Calculated properties

compound & space group & system & functional & remark & formation enthalpy [eV] \\
\hline
Ti2NbAl9 & Immm & neutral N interstitial, 36-atom cell, from the pure elements & DFT-HSE06 & doubtful: it includes the strain energy of another functional's geometry & -0.46 \\